H-terminated Si0.5Ge0.5(100)-(2×1) with one H per dimer atom, etch step (*Ge)(*GeH)(*Si)SiH + H(g) → (*Ge)(*GeH)SiH2 + *Si• (H• breaking the Si-Si back bond), at a site with one Si that starts bonded to H at 1.49, Si at 2.36, Ge at 2.40 and Ge at 2.45 Å, whose 2.36 Å bond breaks, 1.22 nm² cell; rev-vdW-DF2//r2SCAN+rVV10 (remark: not checked against measurements; one random arrangement of the alloy); product energy minus the sum of the isolated reactant energies: -1.11 eV
acac* + HCOOH* → Hacac* + HCOO* on Mo(111), Hacac: acetylacetone (enol), acac: acetylacetonate; RPBE//rev-vdW-DF2 (remark: not checked against measurements); surface reaction energy ΔE, each adsorbate in its own cell: -0.01 eV
dissociation of adsorbed CH2CHCO into adsorbed CH2CCO and H on Rh(111); RPBE//rev-vdW-DF2 (remark: not checked against measurements); surface reaction energy ΔE, each adsorbate in its own cell: 0.10 eV
a-HfO2 with a surface OH coverage of 6.7 per nm², reaction MoCl5 → MoCl4* + Cl* at a full inhibitor layer of acetylacetone (enol) (bound by Hacac + OH* → C5H7O2* + H2O; 3.3 per nm²), less one molecule per cell,, cell footprint 1.19 nm²; r2SCAN+rVV10 (remark: not checked against measurements; one patch of a glass that a learned potential made; other bonds change too); ΔEr for forming the adsorbed products from the non-interacting reactants: -1.89 eV
amorphous Al2O3 with 7.2 OH per nm², reaction InCp → In* + C5H5* (InCp = (cyclopentadienyl)indium), 1.11 nm² cell; ωB97M-V//r2SCAN+rVV10 (remark: not checked against measurements; one patch of a glass that a learned potential made; other bonds change too; the slab has a lower form); ΔEr for forming the adsorbed products from the non-interacting reactants: -0.11 eV
the reaction Cu(hfac)* + H* → Cu* + Hhfac* on Al-terminated θ-CuAl2(001), Hhfac: hexafluoroacetylacetone (enol), hfac: hexafluoroacetylacetonate; rev-vdW-DF2 (remark: this method puts whole depositions too far uphill; the surface itself rearranges); surface reaction energy ΔE, each adsorbate in its own cell: 0.34 eV
Al(CH3)2Cl2(ads) → Al(CH3)2Cl(ads) + Cl(ads) on Al3Sc(111) with mixed Al/Sc termination; RPBE//rev-vdW-DF2 (remark: this method puts whole depositions too far uphill); surface reaction energy ΔE, each adsorbate in its own cell: -0.26 eV
reaction cyclo[CH2CHCHCHCHCH]* → C6H6* + H* on Si-terminated C49-TiSi2(021) (axes a < c < b); optB88-vdW//rev-vdW-DF2 (remark: not checked against measurements; the surface itself rearranges); surface reaction energy ΔE, each adsorbate in its own cell: -0.23 eV
OSG network (SiCOH) of composition Si30C10O55H30 with a third as many CH3 groups as silicon atoms, reaction Si-CH3 + HCl → Si-Cl + CH4 of one molecule with one Si-CH3 bond, 3 typical bonds, averaged; rev-vdW-DF2 on r2SCAN+rVV10 geometries (remark: the same calculation in r2SCAN+rVV10 missed its lab check on reaction energies; the glass is a bond-switching model); E(reacted glass) + E(gas-phase by-product) − E(pristine glass) − E(gas-phase reactant): -0.92 eV
dissociation of adsorbed SiHBr into SiBr* and H* on Si-terminated NbSi2(10-12); RPBE//rev-vdW-DF2 (remark: not checked against measurements); surface reaction energy ΔE, each adsorbate in its own cell: -0.44 eV
CH3CHCHC(ads) → CH2CHCHC(ads) + H(ads) on IrAl(110) with mixed Al/Ir termination; RPBE//rev-vdW-DF2 (remark: not checked against measurements); surface reaction energy ΔE, each adsorbate in its own cell: -0.25 eV
(0001)-oriented Ru with a (2×2) superstructure of hcp-bound O (one O per four surface Ru atoms), reaction MoOCl4 → MoOCl3* + Cl*, cell footprint 1.01 nm²; optB88-vdW//r2SCAN+rVV10 (remark: not checked against measurements); annealed-surface reaction energy, separated reactants to adsorbed products: -3.66 eV
bare Cu(111) surface, reaction [C6H5N]H* + SiH3(NiPr2) → [C6H5N]SiH3* + HNiPr2 (SiH3(NiPr2) = (diisopropylamino)silane) at a full inhibitor layer of aniline (bound by aniline → C6H6N* + ½ H2; 5.4 per nm²), less one molecule per cell,, cell footprint 1.48 nm²; r2SCAN+rVV10 (remark: not checked against measurements; other bonds change too); ΔEr for forming the adsorbed products from the non-interacting reactants: 0.71 eV; overall reaction energy, separated reactants to separated products: 1.20 eV
disordered RuO2 layer on Ru(0001), with 3.8 OH per nm² (a model of ruthenium's native oxide), reaction O-H* + Ru(tmm)(CO)3 → O-Ru(CO)3(tmm·H)* (Ru(tmm)(CO)3 = tricarbonyl(trimethylenemethane)ruthenium) at a full inhibitor layer of (dimethylamino)trimethylsilane (bound by SiMe3(NMe2) + H* → SiC3H9* + C2H7N; 2.5 per nm²), cell footprint 1.57 nm²; r2SCAN+rVV10 (remark: not checked against measurements; a surface atom is drawn up, over an unknown barrier; one patch of a glass that a learned potential made); ΔEr for forming the adsorbed products from the non-interacting reactants: 0.84 eV
a-SiO2 with a surface OH coverage of 4.1 per nm², reaction O-H* + AlMe2(OiPr) → O-AlMe2* + iPrOH (AlMe2(OiPr) = isopropoxodimethylaluminium) at a full inhibitor layer of (dimethylamino)trimethylsilane (bound by SiMe3(NMe2) + H* → SiC3H9* + C2H7N; 2.8 per nm²), less one molecule per cell,, cell footprint 1.45 nm²; HSE06-D3(BJ)//r2SCAN+rVV10 (remark: not checked against measurements; one patch of a glass that a learned potential made; the slab has a lower form); ΔEr for forming the adsorbed products from the non-interacting reactants: -1.47 eV; overall reaction energy, separated reactants to separated products: -0.86 eV
the reaction NHNH* → 2 NH* on W(110); optB88-vdW//rev-vdW-DF2 (remark: not checked against measurements); surface reaction energy ΔE, each adsorbate in its own cell: -2.58 eV